Computed values

Pt₂B (P6₃/mmc, hexagonal) / SOGGA11 / mean density of states in a window of roughly ±0.4 eV centred on EF 0.492 states/eV per atom
PbCa₄Te₅ (I4/mmm, tetragonal), (100) surface, 4.5 Å thin film / LDA / ionization potential 5.0 eV
Ti₃Si₄C₇ (R3m, rhombohedral), germanium-for-carbon substitution (GeC) (site 3 of 7), 14.3% Ge-doped / r2SCAN / computed ε(lowest unoccupied) − ε(highest occupied) 0.000 eV
CoTi (Pnma, orthorhombic) / HSE06 / computed band gap 0.0 eV [lab value: CoTi (Pm-3m): band gap = 0 eV (a metal, no gap)]
NbTi₄ZrN₆ (P3m1, trigonal) / HISS / mean density of states in a window of roughly ±0.4 eV centred on EF 0.317 states/eV per atom
MoTi₄C₄N (R-3m, rhombohedral), neutral hydrogen in an interstitial position (Hᵢ), 40-atom supercell / OFR2 / mean density of states in a window of roughly ±0.4 eV centred on EF 0.288 states/eV per atom
Ag2ZnCl4 (I-4), Se substituting for Cl, 5% Se / r2SCAN / unit-cell parameter c 10.97 Å / doped-site bond distance d_avg, averaged over the 3 nearest neighbours 2.469 Å / relative change in volume per atom -1.452 %
Bi₂S₂Te (R3m, rhombohedral), two-dimensional (2D) nanosheet, N = 2 layers / r2SCAN+D3(BJ) / computed band gap 0.6 eV